{"compound": "the reaction Al(CH3CH(CH2)CH3)(Cp)* → Al(Cp)* + CH3CH(CH2)CH3* on Al-terminated Al3Ta(110)", "method": "r²SCAN+rVV10//rev-vdW-DF2", "remark": "the same calculation in rev-vdW-DF2 missed its lab check; an earlier saddle may be higher", "activation barrier from the adsorbed reactant [eV]": 0.51}
{"compound": "BNB(ads) → BN(ads) + B(ads) on the Ir(211) surface", "method": "r²SCAN+rVV10//rev-vdW-DF2", "remark": "the same calculation in rev-vdW-DF2 missed its lab check", "activation barrier from the adsorbed reactant [eV]": 1.13}
{"compound": "SiH2Cl2* dissociation to SiHCl2* + H* over Cl-precovered (10.3 nm⁻²), Si-terminated C54-TiSi2(111)", "system": "in-plane cell area 1.36 nm²", "method": "rev-vdW-DF2", "remark": "this method missed its lab check on clean surfaces' barriers; the surface itself rearranges; the layer rearranges into a lower form than its reference; an adsorbed state may be short-lived; the layer has a lower arrangement that the search missed; counts from the reactant's rearranged layer; the top may be too high, as its layer is in a higher form than the reactant's; may include a further rebuilding of the surface", "activation barrier from the adsorbed reactant [eV]": 1.51}
{"compound": "bond-breaking step that turns adsorbed CH2CC into adsorbed CHCC plus hydrogen adatom on Al/Sc-terminated Al3Sc(111)", "method": "r²SCAN+rVV10//rev-vdW-DF2", "remark": "the same calculation in rev-vdW-DF2 missed its lab check", "activation barrier from the adsorbed reactant [eV]": 0.51}
{"compound": "the reaction Mo(C6H6)* → Mo* + C6H6* on Si-terminated tetragonal MoSi2(112)", "method": "rev-vdW-DF2", "remark": "this method missed its lab check; only an estimate, as no saddle converged", "activation barrier from the adsorbed reactant [eV]": 2.14}
{"compound": "CH2NH(ads) → CHNH(ads) + H(ads) on the Ru(10-11) surface", "method": "rev-vdW-DF2", "remark": "this method missed its lab check", "activation barrier from the adsorbed reactant [eV]": 0.11, "energy of the transition state relative to the gas-phase reactant [eV]": -2.33}
{"compound": "the reaction SiH2N(C(CH3)(NCH3))(CH3)* → Me-amd* + SiH2* on Co/Si-terminated CoSi(100)", "system": "Me-amd: N,N'-dimethylacetamidinate", "method": "RPBE//rev-vdW-DF2", "activation barrier from the adsorbed reactant [eV]": 0.17}
{"compound": "MoOCl4* → MoOCl3* + Cl* on Mo(321) already carrying 10.8 × 10¹⁴ H adatoms/cm²", "system": "in-plane cell area 1.11 nm²", "method": "rev-vdW-DF2", "remark": "this method missed its lab check on clean surfaces' barriers; it may split as it lands", "activation barrier from the adsorbed reactant [eV]": 0.00}
{"compound": "formation of AlH2* and N(CH3)3* from AlH2(N(CH3)3)* on the (110)-oriented W surface", "method": "rev-vdW-DF2", "remark": "this method missed its lab check", "activation barrier from the adsorbed reactant [eV]": 1.14}
{"compound": "reaction MoCl* → Mo* + Cl* on Mo/N-terminated β-Mo2N(001)", "method": "optB88-vdW//rev-vdW-DF2", "remark": "the same calculation in rev-vdW-DF2 missed its lab check", "activation barrier from the adsorbed reactant [eV]": 0.52}
{"compound": "CH2C(N)CH2O(ads) → CH2C(N)CHO(ads) + H(ads) on the Cu(111) surface", "method": "RPBE//rev-vdW-DF2", "activation barrier from the adsorbed reactant [eV]": 0.98}
{"compound": "bond-breaking step that turns adsorbed Hf(NH)I2 into adsorbed HfNI2 plus hydrogen adatom on Hf/N-terminated HfN(100)", "method": "r²SCAN+rVV10//rev-vdW-DF2", "remark": "the same calculation in rev-vdW-DF2 missed its lab check; the program warned about an electronic state; the barrier may be too low, as DFT didn't follow the whole path", "activation barrier from the adsorbed reactant [eV]": 1.00}